DFT results

ZrTa2MoSi2 [Cm] | PBEsol | N(E) within ~0.2 eV of E_F: 0.611 states/eV per atom | shear modulus (VRH average): 111.6 GPa | polycrystalline Young's modulus (Hill): 283.3 GPa | Drude plasma energy ħω_p averaged over directions: 2.778 eV | ρ × λ (directional average): 21.85 10⁻¹⁶ Ω m² | ν_H: 0.269
HfNiAg [#107] | LAK | N(E) within ~0.2 eV of E_F: 0.310 states/eV per atom | average electron speed at the Fermi level: 5.563 10⁵ m/s